First-principles data

compound; symmetry; theory; result
Sn6C5Ge; P3m1; rev-vdW-DF2; "mass density 6.486 g/cc; mean NN distance 2.238 Å; unit-cell edge length a 3.652 Å; c 18.73 Å; average Sn-site bond length (first coordination sphere) 2.220 Å"
Ba₂TiNbO₆; P4/mmm; DFT-PBE; "mass density 6.231 g/cc; mean NN distance 2.198 Å; unit-cell edge length a 4.085 Å; c 8.166 Å; mean distance between the barium site and the 12 closest atoms 2.889 Å"